DFT results

When the (100) surface plane of tetragonal Ru2YbSi2 in I4/mmm, no. 139 (t_film = 4.1 Å) is calculated with DFT (PBEsol) (remark: doubtful), the density of electronic states g(E) within roughly 0.2 eV on either side of the Fermi level is 1.328 states/eV per atom.